Calculated properties

Calculations on the N adatom on the Si-terminated NbSi2(10-12) surface (1.0 × 10¹⁴ N atoms/cm², lowest-energy position) with rev-vdW-DF2 yield a h_N above the clean-surface top atomic plane of -0.15 Å, a N–Si nearest-neighbour distance of 1.74 Å, a N–Nb nearest-neighbour distance of 1.99 Å and a Bader net atomic charge Q(N) of -1.61 e. Calculations on atomic N on the Si-terminated C49-TiSi2(021) surface (axes a < c < b, 1.2 N atoms/nm², most stable site) with rev-vdW-DF2 (remark: the real surface would probably be partly covered by its own adatoms) yield a h_N above the clean-surface top atomic plane of 0.22 Å, a N–Si nearest-neighbour distance of 1.76 Å, a N–Ti nearest-neighbour distance of 2.11 Å and a Bader net atomic charge Q(N) of -2.02 e.